DFT-PBEsol gives I substituting for Te in ZrInTe (P4/nmm) (1 in 8) an average DOS within approximately ±0.4 eV of the Fermi level of 0.493 states/eV per atom.

HISS gives the (11-20) surface of NiAuAgIn2 (P3m1) (6.6 Å film) (remark: doubtful: it includes the strain energy of another functional's geometry) a surface energy σ of 0.93 J m-2.

DFT-PBEsol predicts that hexagonal GdH₃ (P3̄c1) (remark: doubtful) has an electron spin polarization in an energy window around EF of 2.60 %.

BEEF-vdW predicts that RuY₂F₂ (I4/mmm) has an average DOS within approximately ±0.2 eV of the Fermi level of 0.215 states/eV per atom.